Computed values

crystal & system & theory & remark & ¹¹⁵In NQCC (C_Q) [MHz] \\
\hline
underdense amorphous InGaZnO$_{4}$ of density 4.75 g/cm³ & In atom (bonded to 5 O; to 6 O without the defect; 2.41 Å from the defect) at an O vacancy holding one H (charge +1; as H on metal; the missing O was bonded to 2 In and 1 Ga; nearest metals Ga at 1.9 Å, In at 2.4 Å, In at 2.9 Å, Zn at 3.3 Å and Zn at 4.0 Å) & LAK on r2SCAN geometries & such values missed their lab check, which had only other elements; a learned potential made the glass & 207 \\